Simulation summary

Ta(NtBu)(NMe2)3 adsorbed on hydroxylated α-Al2O3(0001), with 15.3 bridging OH per nm², coverage 0.73 per nm², intact
functional: r2SCAN+rVV10
min. d(Ta–O), adsorbate Ta to surface O: 2.60 Å
minimum H-bond length, surface O-H···N (H···acceptor distance): 1.84 Å
largest Ta-N bond length change upon adsorption: 0.062 Å
largest C-N bond length change upon adsorption: 0.017 Å

Ta(OMe)5 adsorbed on α-cristobalite SiO2(101) with 4.9 single silanols per nm², adsorbed without dissociation, 0.61/nm²
functional: r2SCAN+rVV10
min. d(Ta–O), adsorbate Ta to surface O: 2.35 Å
shortest hydrogen bond donated by surface O-H groups, H···O distance: 1.57 Å
largest Ta-O bond length change upon adsorption: 0.071 Å
largest C-O bond length change upon adsorption: 0.024 Å